Calculations on a surface O atom (bonded to H and Si, and to Hf of the adsorbate; 0.4 Å below the adsorbate-free surface's top heavy atom) beside intact adsorbed HfF4 on amorphous SiO2 with 4.1 OH per nm² (coverage 0.69 per nm²) with r²SCAN ΔSCF on r²SCAN+rVV10 geometries (remark: its lab check passed, but had no case like this; one small patch, and a learned potential made the glass; the surface is metastable, as it has a lower form) yield an O 1s core-level binding energy (CLBE, from the surface's pre-adsorption vacuum level, aligned to one measured peak) of 539.73 eV, an O 1s chemical shift referenced to the substrate's own O 1s line of 1.52 eV, an initial-state term of ΔEB(O 1s) relative to the substrate line of 1.03 eV and a relaxation contribution to the O 1s chemical shift with respect to the substrate peak of 0.49 eV.
With HSE06 ΔSCF on r²SCAN+rVV10 geometries, we obtain for a surface O atom (bonded to 2 Hf, and to Mo of the adsorbate; 0.1 Å above the adsorbate-free surface's top heavy atom) beside reacted MoO2Cl2 (split into ClMoO2 (on Hf and O) and Cl (on Hf)) on bare m-HfO2(001) surface (coverage = 0.95/nm2) (remark: its lab check passed, but had no case like this; the surface is metastable, as it has a lower form; other products may be lower) an O 1s core-level binding energy (CLBE, from the surface's pre-adsorption vacuum level, aligned to one measured peak) of 536.31 eV and an O 1s chemical shift referenced to the substrate's own O 1s line of 0.27 eV.
Calculations on an O atom (bonded to H and C, and to Cu of the surface; donating an H bond to O) of intact adsorbed hexafluoroacetylacetone (enol) on bare Cu(111) surface (coverage = 1.14/nm2) with r²SCAN ΔSCF on r²SCAN+rVV10 geometries (remark: its lab check passed, but had no case like this) yield an O 1s binding energy (referenced to the Fermi level, calibrated to one measured line) of 532.33 eV.
With HSE06 ΔSCF on r²SCAN+rVV10 geometries, we obtain for an O atom (bonded to H and C) of intact adsorbed acetic acid on clean α-Al2O3(0001) slab (coverage = 0.73/nm2) (remark: at best metastable, as a reacted form is lower; less sure, as electrons probably drifted into a level that the hole pulls down) an O 1s core-level binding energy (CLBE, from the surface's pre-adsorption vacuum level, aligned to one measured peak) of 541.08 eV and an O 1s chemical shift referenced to the substrate's own O 1s line of 5.85 eV.
Calculations on a surface O atom (bonded to 3 Ti, and to Hf of the adsorbate; 1.1 Å below the adsorbate-free surface's top heavy atom) beside the adsorbed product of the step HfCl4 → HfCl3* + Cl* on bare rutile TiO2(110) (coverage 0.87 per nm²) with HSE06 ΔSCF on r²SCAN+rVV10 geometries (remark: its lab check passed, but had no case like this; the product may have lower forms) yield an O 1s core-level binding energy (CLBE, from the surface's pre-adsorption vacuum level, aligned to one measured peak) of 536.36 eV and an O 1s chemical shift referenced to the substrate's own O 1s line of 0.21 eV.
With PBEsol ΔSCF on r²SCAN+rVV10 geometries, we obtain for an O atom (bonded to C, and to Zr of the surface; accepting an H bond from O) of intact adsorbed hexafluoroacetylacetone (enol) on bare m-ZrO2(-111) surface (coverage = 0.75/nm2) (remark: its lab check passed, but had no case like this; at best metastable, as a reacted form is lower) an O 1s core-level binding energy (CLBE, from the surface's pre-adsorption vacuum level, aligned to one measured peak) of 536.56 eV and an O 1s chemical shift referenced to the substrate's own O 1s line of 1.22 eV.
Calculations on a surface O atom (bonded to Ga, and to Ta of the adsorbate; 1.0 Å below the adsorbate-free surface's top heavy atom) beside reacted TaCl5 (split into Cl4Ta (on In and O) and Cl (on Ga)) on amorphous InGaZnO4 with 6.9 OH per nm² (coverage 0.86 per nm²) with r²SCAN ΔSCF on r²SCAN+rVV10 geometries (remark: its lab check passed, but had no case like this; one small patch, and a learned potential made the glass; the surface is metastable, as it has a lower form; other products may be lower) yield an O 1s core-level binding energy (CLBE, from the surface's pre-adsorption vacuum level, aligned to one measured peak) of 535.36 eV, an O 1s chemical shift referenced to the substrate's own O 1s line of 0.81 eV, an initial-state term of ΔEB(O 1s) relative to the substrate line of 0.70 eV and a relaxation contribution to the O 1s chemical shift with respect to the substrate peak of 0.11 eV.
Calculations on an O atom (bonded to C and Hf, and to Si of the surface) of intact adsorbed Hf(OMe)4 on Si3N4 (amorphous, 4.3 NH2 + 4.3 NH per nm²) (coverage = 0.86/nm2) with r²SCAN ΔSCF on r²SCAN+rVV10 geometries (remark: its lab check passed, but had no case like this; one small patch, and a learned potential made the glass; the surface is metastable, as it has a lower form) yield an O 1s core-level binding energy (CLBE, from the surface's pre-adsorption vacuum level, aligned to one measured peak) of 536.07 eV.
With r²SCAN ΔSCF on r²SCAN+rVV10 geometries, we obtain for an O atom (in C5H8O2; bonded to H and C; accepting an H bond from O, donating an H bond to O) of reacted acetylacetone (enol) (inserted into a surface Si-Si bond) on OH- and H-passivated Si(100)-2×1 (one of each per dimer, OH lining one side of the row and H the other) (coverage = 0.85/nm2) (remark: other products may be lower) an O 1s core-level binding energy (CLBE, from the surface's pre-adsorption vacuum level, aligned to one measured peak) of 537.62 eV.